| crystal | case | method | remark | mean Born dynamical charge of oxygen in the a direction [e] | ⟨Z*_bb⟩ of O [e] | avg. O Born effective charge (BEC, cc component) [e] |
|---|---|---|---|---|---|---|
| perovskite SrHfO3 | (001) film at +1% biaxial strain, space group Pnma, pseudocubic axes a ≤ b | PBEsol on r2SCAN+rVV10 geometries | not checked against measurements | -2.74 | -2.74 | -2.74 |